compound & symmetry & case & method & remark & result \\
\hline
monoclinic HfO2 & P21/c & Si on Hf's site next to W on Hf's site, charge -2, spin 1, about C1 symmetry, nucleus: O with 1 Si at 1.67 Å, 1 Hf at 2.15 Å and 1 W at 2.15 Å, 2.15 Å from the atom with the most spin & PBEsol on HSE06 geometries & may be spin-contaminated & isotropic ¹⁷O hyperfine coupling a 24.0 MHz; axial ¹⁷O hyperfine coupling b (A∥ = a + 2b) 5.48 MHz; quadrupole coupling eQVzz/h of ¹⁷O -3.43 MHz; net spin on the atom (in its Voronoi cell) 0.028 electrons \\
monoclinic ZrO$_{2}$ & P2$_{1}$/c & complex formed by Ge replacing Zr and Ge replacing Zr, charge -1, spin 1/2, about C1 symmetry, nucleus: O with 1 Ge at 1.83 Å and 2 Zr at 2.11 to 2.18 Å, 1.83 Å from the atom with the most spin & HSE06 & this charge is never the stable one & isotropic ¹⁷O hyperfine coupling a -51.5 MHz; axial ¹⁷O hyperfine coupling b (A∥ = a + 2b) -11.3 MHz; quadrupole coupling eQVzz/h of ¹⁷O -4.83 MHz; field-gradient asymmetry η 0.32; net spin on the atom (in its Voronoi cell) 0.068 electrons; net s spin on the atom (in its PAW sphere) 0.006 electrons \\
alpha-quartz SiO$_{2}$ & P3$_{2}$21 & complex formed by S replacing O and an O vacancy, charge -1, spin 1/2, about C1 symmetry, nucleus: O with 2 Si at 1.58 to 1.68 Å, 3.8 Å from the atom with the most spin & DD-PBE0 on HSE06 geometries & a lower, rearranged state exists & isotropic ¹⁷O hyperfine coupling a -100 MHz; axial ¹⁷O hyperfine coupling b (A∥ = a + 2b) -7.67 MHz; quadrupole coupling eQVzz/h of ¹⁷O -5.30 MHz; net spin on the atom (in its Voronoi cell) 0.067 electrons \\
rutile (TiO$_{2}$) & - & Ni replacing Ti, charge -1, spin 1/2, about C2h symmetry, nucleus: O with 2 Ti at 1.87 to 2.02 Å and 1 Ni at 1.91 Å, 1.91 Å from the atom with the most spin, mean of 4 alike & r²SCAN on HSE06 geometries & in a test radical the isotropic part was over 25% off the all-electron value & isotropic ¹⁷O hyperfine coupling a -8.87 MHz; axial ¹⁷O hyperfine coupling b (A∥ = a + 2b) 3.30 MHz \\
alpha-Al$_{2}$O$_{3}$ & R-3c & complex formed by C replacing O and Zn replacing Al, charge +2, spin 1/2, about C1 symmetry, nucleus: O with 3 Al at 1.79 to 1.91 Å, 2.59 Å from the atom with the most spin & HSE06 & - & isotropic ¹⁷O hyperfine coupling a -18.4 MHz; axial ¹⁷O hyperfine coupling b (A∥ = a + 2b) -7.21 MHz; quadrupole coupling eQVzz/h of ¹⁷O 2.64 MHz; field-gradient asymmetry η 0.59; net spin on the atom (in its Voronoi cell) 0.042 electrons; net s spin on the atom (in its PAW sphere) 0.002 electrons \\
HfZrO4 & Pc & Sc on Hf's site next to a vacancy of O, polar orthorhombic phase, Hf and Zr in alternate (001) planes, charge 0, spin 1/2, on the O site with 2 Hf and 1 Zr at a mean 2.11 Å, about C1 symmetry, nucleus: O with 1 Hf at 2.03 Å, 1 Zr at 2.13 Å and 1 Sc at 2.14 Å, 3.15 Å from the atom with the most spin & DD-PBE0 on HSE06 geometries & - & isotropic ¹⁷O hyperfine coupling a -11.8 MHz; axial ¹⁷O hyperfine coupling b (A∥ = a + 2b) -2.80 MHz; quadrupole coupling eQVzz/h of ¹⁷O 0.83 MHz; net spin on the atom (in its Voronoi cell) 0.041 electrons \\
cassiterite (SnO$_{2}$) & - & Ni replacing Sn, charge +1, spin 1/2, about C2v symmetry, nucleus: O with 1 Ni at 1.93 Å and 2 Sn at 2.30 Å, with the most spin & PBEsol on HSE06 geometries & - & isotropic ¹⁷O hyperfine coupling a -17.3 MHz; axial ¹⁷O hyperfine coupling b (A∥ = a + 2b) -59.2 MHz; quadrupole coupling eQVzz/h of ¹⁷O 0.43 MHz; net spin on the atom (in its Voronoi cell) 0.424 electrons \\